Q: What does r2SCAN+rVV10 give for BaNb3Te3 (space group P21/m)?
A: The DOS at EF with SOC is 0.39 per eV per atom.

Task: estimate the r2SCAN+rVV10 result for Y6BiAs2Se3 (space group C2/m).
Answer: Vzz at the Bi nucleus 3.28 ×10²¹ V/m², η of the EFG at Bi 0.03, abs(CQ) for Bi 33.5 MHz, max. NQR freq. (Bi) 5.58 MHz, Vzz at the As nucleus 1.44 ×10²¹ V/m² and η of the EFG at As 0.46